DFT results

amorphous InGaZnO4 quenched at 270 K/ps, O atom (bonded to 1 Ga and 2 Zn at 1.78 to 1.93 Å), defect-free, melt-quenched sample 1 by HSE06 on r2SCAN geometries (remark: such values missed their lab check; a learned potential made the glass) => quadrupole coupling C_Q of ¹⁷O 5.49 MHz
amorphous Ga-Zn oxide (Ga:Zn = 5:1), O atom (bonded to 2 Ga and 1 Zn; 3.74 Å from the defect) at interstitial H (charge -1; as a hydroxyl; nearest metals Ga at 2.3 Å, Ga at 2.4 Å, Ga at 2.4 Å, Ga at 2.9 Å and Ga at 3.0 Å) by HSE06 on r2SCAN geometries (remark: such values missed their lab check; a learned potential made the glass; metals trap two of the electrons, and in HSE06 such forms are almost never as stable as charge +1) => quadrupole coupling C_Q of ¹⁷O 5.27 MHz
amorphous In-Ga mixed oxide with a molar In-to-Ga ratio of 1:2, O atom (bonded to 1 In and 2 Ga; 3.34 Å from the defect) at an O vacancy (charge 0; the missing O was bonded to 2 In and 2 Ga; nearest metals Ga at 1.8 Å, In at 1.8 Å, Ga at 2.2 Å, In at 2.8 Å and Ga at 3.5 Å) by r²SCAN (remark: such values missed their lab check; a learned potential made the glass; includes a lasting rearrangement of the glass) => quadrupole coupling C_Q of ¹⁷O 4.79 MHz, field-gradient asymmetry η 0.31
amorphous In-Ga-Zn-O (In:Ga:Zn = 1:3:2), O atom (bonded to 1 In, 1 Ga and 1 Zn at 1.81 to 2.11 Å), defect-free, melt-quenched sample 2 by r²SCAN (remark: such values missed their lab check; a learned potential made the glass) => quadrupole coupling C_Q of ¹⁷O 2.84 MHz, field-gradient asymmetry η 0.66
amorphous In-Ga mixed oxide with a molar In-to-Ga ratio of 3:1, O atom (bonded to 2 In and 1 Ga; 2.99 Å from the defect) at interstitial H (charge -1; as H on metal; nearest metals In at 1.9 Å, In at 2.0 Å, Ga at 2.8 Å, Ga at 3.2 Å and In at 3.4 Å) by HSE06 on r2SCAN geometries (remark: such values missed their lab check; a learned potential made the glass; usually not the lowest form at this charge) => quadrupole coupling C_Q of ¹⁷O 5.88 MHz
amorphous In-Ga-Zn-O (In:Ga:Zn = 1:2:1), O atom (bonded to 1 In, 2 Ga and 1 Zn; 3.10 Å from the defect) at an O vacancy holding one H (charge +1; as H on metal; the missing O was bonded to 1 In, 2 Ga and 1 Zn; nearest metals Ga at 1.8 Å, In at 2.0 Å, Ga at 2.5 Å, Zn at 2.6 Å and Ga at 3.7 Å) by HSE06 on r2SCAN geometries (remark: such values missed their lab check; a learned potential made the glass) => quadrupole coupling C_Q of ¹⁷O 2.03 MHz
amorphous In-Ga-Zn-O (In:Ga:Zn = 2:1:1), O atom (bonded to 1 In, 2 Ga and 1 Zn; 2.52 Å from the defect) at an O vacancy holding one H (charge +1; as H on metal; the missing O was bonded to 2 Ga and 1 Zn; nearest metals Ga at 1.8 Å, Zn at 1.9 Å, Ga at 2.6 Å, Ga at 2.7 Å and Ga at 3.7 Å) by HSE06 on r2SCAN geometries (remark: such values missed their lab check; a learned potential made the glass) => quadrupole coupling C_Q of ¹⁷O 4.19 MHz
amorphous In-Ga-Zn oxide (In:Ga:Zn = 1:1:2), O atom (bonded to 1 In and 3 Zn at 1.88 to 2.38 Å), defect-free, quenched sample 6 by LAK on r2SCAN geometries (remark: such values missed their lab check; a learned potential made the glass) => quadrupole coupling C_Q of ¹⁷O 1.07 MHz
amorphous In-Ga-Zn-O (In:Ga:Zn = 10:1:1), O atom (of a hydroxyl; neighbours In at 2.24 Å (which has 5 O), In at 2.29 Å (6 O), In at 2.34 Å (6 O); H at 0.974 Å; 0.97 Å from the defect) at interstitial H (charge +1; as a hydroxyl; nearest metals In at 2.6 Å, In at 2.7 Å, In at 2.8 Å, Ga at 3.0 Å and In at 3.2 Å) by HSE06 on r2SCAN geometries (remark: such values missed their lab check; a learned potential made the glass) => quadrupole coupling C_Q of ¹⁷O -5.90 MHz, field-gradient asymmetry η 0.51
amorphous In-Ga-Zn-O (In:Ga:Zn = 4:2:3), O atom (bonded to 1 In, 2 Ga and 1 Zn; 2.73 Å from the defect) at an O vacancy holding one H (charge -1; as H on metal; the missing O was bonded to 2 In and 1 Ga; nearest metals In at 1.9 Å, In at 2.1 Å, Ga at 2.9 Å, In at 3.1 Å and Ga at 3.2 Å) by HSE06 on r2SCAN geometries (remark: such values missed their lab check; a learned potential made the glass; it may ionize in a larger cell; metals trap two of the electrons, and in HSE06 such forms are almost never as stable as charge +1; includes a lasting rearrangement of the glass) => quadrupole coupling C_Q of ¹⁷O -3.13 MHz
amorphous In-Zn mixed oxide with a molar In-to-Zn ratio of 1:1, O atom (of a hydroxyl; neighbours In at 2.15 Å (which has 6 O), In at 2.24 Å (5 O), In at 2.36 Å (6 O); H at 1.065 Å; 1.06 Å from the defect) at interstitial H (charge +1; as a hydroxyl; nearest metals In at 2.6 Å, In at 2.6 Å, In at 2.7 Å, In at 2.8 Å and In at 2.8 Å) by LAK on r2SCAN geometries (remark: such values missed their lab check; a learned potential made the glass; includes a lasting rearrangement of the glass) => quadrupole coupling C_Q of ¹⁷O 2.12 MHz, field-gradient asymmetry η 0.61
amorphous In-Ga-Zn-O (In:Ga:Zn = 2:2:1), O atom (bonded to 1 In and 2 Ga at 1.85 to 2.12 Å), defect-free, melt-quenched sample 8 by r²SCAN (remark: such values missed their lab check; a learned potential made the glass) => quadrupole coupling C_Q of ¹⁷O 6.32 MHz, field-gradient asymmetry η 0.17